Calculated properties

crystal	system	method	magnetic moment of the Mn solute [μB]
Mn-substituted Σ5 (210)[001] STGB (Ru site) of CsCl-type RuAl	segregant areal density 2.51 nm^-2	PBEsol	2.86